First-principles data

r2SCAN+rVV10 predicts that a-Al0.64Hf0.36O1.68 (remark: a learned potential made the glass; this method failed its lab check; its conductivities tend to be low) has an Allen-Feldman thermal conductivity at 300 K of 0.961 W m-1 K-1 and a thermal diffusivity at 300 K of 0.381 mm²/s.

r2SCAN+rVV10 gives a-Ge0.2As0.19Te0.61 (remark: a learned potential made the glass; this method failed its lab check; its conductivities tend to be low) an Allen-Feldman thermal conductivity at 300 K of 0.139 W m-1 K-1 and a thermal diffusivity at 300 K of 0.114 mm²/s.

r2SCAN+rVV10 predicts that amorphous Sb9Te54Se37 (remark: a learned potential made the glass; this method failed its lab check; its conductivities tend to be low) has an Allen-Feldman thermal conductivity at 300 K of 0.144 W m-1 K-1 and a thermal diffusivity at 300 K of 0.120 mm²/s.

r2SCAN+rVV10 predicts that a-Zr0.7Ti0.3O2 (remark: a learned potential made the glass; this method failed its lab check; its conductivities tend to be low) has an Allen-Feldman thermal conductivity at 300 K of 1.10 W m-1 K-1 and a thermal diffusivity at 300 K of 0.424 mm²/s.

r2SCAN+rVV10 gives a-Zn0.28Ga0.27In0.23Sn0.22O1.47 (remark: a learned potential made the glass; this method failed its lab check; its conductivities tend to be low) an Allen-Feldman thermal conductivity at 300 K of 0.793 W m-1 K-1 and a thermal diffusivity at 300 K of 0.311 mm²/s.

r2SCAN+rVV10 gives a-Ga0.17Te0.5S0.33 (remark: a learned potential made the glass; the alloy has partly unmixed; this method failed its lab check; its conductivities tend to be low) an Allen-Feldman thermal conductivity at 300 K of 0.151 W m-1 K-1 and a thermal diffusivity at 300 K of 0.117 mm²/s.

r2SCAN+rVV10 predicts that a-Si0.52Al0.28Ge0.2O1.86 (remark: a learned potential made the glass; this method failed its lab check; its conductivities tend to be low) has an Allen-Feldman thermal conductivity at 300 K of 0.795 W m-1 K-1 and a thermal diffusivity at 300 K of 0.440 mm²/s.

r2SCAN+rVV10 gives a-C–H (59 at.% C and 41 at.% H, density 1.643 g/cm³) (remark: a learned potential made the glass; this method failed its lab check; its conductivities tend to be low) an Allen-Feldman thermal conductivity at 300 K of 0.861 W m-1 K-1 and a thermal diffusivity at 300 K of 0.508 mm²/s.

r2SCAN+rVV10 gives a-Ta0.74Ti0.26O2.37 (remark: a learned potential made the glass; this method failed its lab check; its conductivities tend to be low) an Allen-Feldman thermal conductivity at 300 K of 0.755 W m-1 K-1 and a thermal diffusivity at 300 K of 0.328 mm²/s.

r2SCAN+rVV10 predicts that a-Si0.81Al0.12B0.07O1.905 (remark: a learned potential made the glass; the cells have voids; this method failed its lab check; its conductivities tend to be low) has an Allen-Feldman thermal conductivity at 300 K of 0.891 W m-1 K-1 and a thermal diffusivity at 300 K of 0.544 mm²/s.

r2SCAN+rVV10 gives a-Si–C–H (19 at.% Si, 50 at.% C and 31 at.% H, density 1.668 g/cm³) (remark: a learned potential made the glass; this method failed its lab check; its conductivities tend to be low) an Allen-Feldman thermal conductivity at 300 K of 0.564 W m-1 K-1 and a thermal diffusivity at 300 K of 0.362 mm²/s.

r2SCAN+rVV10 gives amorphous Si86C14 at 2.503 g/cm³ (remark: a learned potential made the glass; this method failed its lab check; its conductivities tend to be low) an Allen-Feldman thermal conductivity at 300 K of 0.752 W m-1 K-1 and a thermal diffusivity at 300 K of 0.411 mm²/s.

r2SCAN+rVV10 gives a-In0.12Ge0.11Te0.77 (remark: a learned potential made the glass; this method failed its lab check; its conductivities tend to be low) an Allen-Feldman thermal conductivity at 300 K of 0.135 W m-1 K-1 and a thermal diffusivity at 300 K of 0.117 mm²/s.

r2SCAN+rVV10 gives a-Zn0.5Ge0.25W0.2Al0.05O1.675 (remark: a learned potential made the glass; this method failed its lab check; its conductivities tend to be low) an Allen-Feldman thermal conductivity at 300 K of 0.601 W m-1 K-1 and a thermal diffusivity at 300 K of 0.261 mm²/s.

r2SCAN+rVV10 predicts that a-Ge0.12Sb0.19Se0.69 (remark: a learned potential made the glass; this method failed its lab check; its conductivities tend to be low) has an Allen-Feldman thermal conductivity at 300 K of 0.145 W m-1 K-1 and a thermal diffusivity at 300 K of 0.111 mm²/s.

r2SCAN+rVV10 gives a-Sn0.52In0.2W0.18Zn0.1O1.98 (remark: a learned potential made the glass; this method failed its lab check; its conductivities tend to be low) an Allen-Feldman thermal conductivity at 300 K of 0.676 W m-1 K-1 and a thermal diffusivity at 300 K of 0.287 mm²/s.

r2SCAN+rVV10 gives a-Si0.9Sr0.1O1.9 (remark: a learned potential made the glass; this method failed its lab check; its conductivities tend to be low) an Allen-Feldman thermal conductivity at 300 K of 0.822 W m-1 K-1 and a thermal diffusivity at 300 K of 0.493 mm²/s.

r2SCAN+rVV10 gives amorphous Ge33In11Te56 (remark: a learned potential made the glass; this method failed its lab check; its conductivities tend to be low) an Allen-Feldman thermal conductivity at 300 K of 0.152 W m-1 K-1 and a thermal diffusivity at 300 K of 0.121 mm²/s.

r2SCAN+rVV10 predicts that a-Hf0.56Si0.26La0.18O1.91 (remark: a learned potential made the glass; this method failed its lab check; its conductivities tend to be low) has an Allen-Feldman thermal conductivity at 300 K of 0.670 W m-1 K-1 and a thermal diffusivity at 300 K of 0.296 mm²/s.

r2SCAN+rVV10 predicts that a-Si0.48Y0.36Al0.16O1.74 (remark: a learned potential made the glass; this method failed its lab check; its conductivities tend to be low) has an Allen-Feldman thermal conductivity at 300 K of 0.800 W m-1 K-1 and a thermal diffusivity at 300 K of 0.378 mm²/s.

r2SCAN+rVV10 gives a-AlSiHfOxNy (Al:Si:Hf = 82:12:6, O:N = 50:50) (remark: a learned potential made the glass; this method failed its lab check; its conductivities tend to be low) an Allen-Feldman thermal conductivity at 300 K of 1.30 W m-1 K-1 and a thermal diffusivity at 300 K of 0.555 mm²/s.

r2SCAN+rVV10 gives a-In0.51Zn0.49O1.25 (remark: a learned potential made the glass; this method failed its lab check; its conductivities tend to be low) an Allen-Feldman thermal conductivity at 300 K of 0.761 W m-1 K-1 and a thermal diffusivity at 300 K of 0.298 mm²/s.

r2SCAN+rVV10 predicts that a-Ge0.46Te0.41Se0.13 (remark: a learned potential made the glass; this method failed its lab check; its conductivities tend to be low) has an Allen-Feldman thermal conductivity at 300 K of 0.162 W m-1 K-1 and a thermal diffusivity at 300 K of 0.122 mm²/s.

r2SCAN+rVV10 gives a-Hf0.94Y0.06O1.97 (remark: a learned potential made the glass; this method failed its lab check; its conductivities tend to be low) an Allen-Feldman thermal conductivity at 300 K of 0.839 W m-1 K-1 and a thermal diffusivity at 300 K of 0.330 mm²/s.

r2SCAN+rVV10 predicts that a-Si0.76Ga0.24O1.88 (remark: a learned potential made the glass; this method failed its lab check; its conductivities tend to be low) has an Allen-Feldman thermal conductivity at 300 K of 0.758 W m-1 K-1 and a thermal diffusivity at 300 K of 0.424 mm²/s.

r2SCAN+rVV10 gives a-Zr0.58La0.25Hf0.17O1.875 (remark: a learned potential made the glass; this method failed its lab check; its conductivities tend to be low) an Allen-Feldman thermal conductivity at 300 K of 0.859 W m-1 K-1 and a thermal diffusivity at 300 K of 0.363 mm²/s.

r2SCAN+rVV10 gives a-HfYSrOxNy (Hf:Y:Sr = 80:12:8, O:N = 94:6) (remark: a learned potential made the glass; this method failed its lab check; its conductivities tend to be low) an Allen-Feldman thermal conductivity at 300 K of 0.774 W m-1 K-1 and a thermal diffusivity at 300 K of 0.322 mm²/s.

r2SCAN+rVV10 gives a-SiAlOxNy (Si:Al = 66:34, O:N = 65:35) (remark: a learned potential made the glass; this method failed its lab check; its conductivities tend to be low) an Allen-Feldman thermal conductivity at 300 K of 1.15 W m-1 K-1 and a thermal diffusivity at 300 K of 0.561 mm²/s.

r2SCAN+rVV10 gives a-Si0.5K0.29P0.21O1.67 (remark: a learned potential made the glass; this method failed its lab check; its conductivities tend to be low) an Allen-Feldman thermal conductivity at 300 K of 0.564 W m-1 K-1 and a thermal diffusivity at 300 K of 0.328 mm²/s.

r2SCAN+rVV10 gives a-Si0.47Hf0.32Y0.21O1.895 (remark: a learned potential made the glass; this method failed its lab check; its conductivities tend to be low) an Allen-Feldman thermal conductivity at 300 K of 0.665 W m-1 K-1 and a thermal diffusivity at 300 K of 0.311 mm²/s.

r2SCAN+rVV10 gives amorphous Hf85Si10Ta5 oxide (remark: a learned potential made the glass; this method failed its lab check; its conductivities tend to be low) an Allen-Feldman thermal conductivity at 300 K of 0.810 W m-1 K-1 and a thermal diffusivity at 300 K of 0.320 mm²/s.

r2SCAN+rVV10 gives a-SiCaOxNy (Si:Ca = 75:25, O:N = 82:18) (remark: a learned potential made the glass; this method failed its lab check; its conductivities tend to be low) an Allen-Feldman thermal conductivity at 300 K of 0.879 W m-1 K-1 and a thermal diffusivity at 300 K of 0.453 mm²/s.